DFT results

KBa₄Sr₃Bi₃Te₃ in R3, (32̄1̄2) face by r2SCAN+rVV10 => surface energy per unit area 0.59 J m⁻²
Na(NH₃)I in P2₁/m by the RPA on parting layers (on PBEsol's orbitals, with r2SCAN+rVV10's spacing and relaxation) => ACFDT-RPA exfoliation energy E_exf 8.1 meV/Å²